DFT results

1. amorphous InGaZnO4, O atom (neighbours Ga at 1.97 Å (which has 5 O), In at 2.07 Å (5 O), In at 2.08 Å (5 O)), quenched structure 2, no defects, broadening of 1 eV, energy axis shifted so the ZnO peak matches experiment: r2SCAN with a full core hole (remark: such values missed their lab check; a learned potential made the glass) onset of the O K-edge absorption (where the cross-section reaches 0.25 Mb) 531.34 eV, centroid of the O K-edge absorption (over 528 to 548 eV) 538.61 eV, peak energy of the O K-edge absorption (1st of 3 peaks) 532.9 eV, peak energy of the O K-edge absorption (2nd of 3 peaks) 540.5 eV, peak energy of the O K-edge absorption (3rd of 3 peaks) 546.4 eV